With transition-state theory on ωB97M-V//r²SCAN+rVV10, we obtain for the reaction O-H* + APTES → O-Si(OEt)2(C3H8N)* + EtOH (APTES = (3-aminopropyl)triethoxysilane) on model SiOCH: methylated a-SiO2, 2.8 Si-CH3 nm⁻², 1.4 OH nm⁻² (lateral cell area 1.45 nm², under 10 Pa of gas) (remark: r2SCAN+rVV10 missed its lab check on sticking probabilities; one patch of a glass that a learned potential made; the slab may have a lower form) a common logarithm of the net per-site reaction rate in s⁻¹ at 150 °C, competition from other reactions ignored of -3.6, a common logarithm of the net per-site reaction rate in s⁻¹ at 250 °C, competition from other reactions ignored of -3.9, a common logarithm of the net per-site reaction rate in s⁻¹ at 350 °C, competition from other reactions ignored of -4.2 and a common logarithm of the net per-site reaction rate in s⁻¹ at 450 °C, competition from other reactions ignored of -4.4.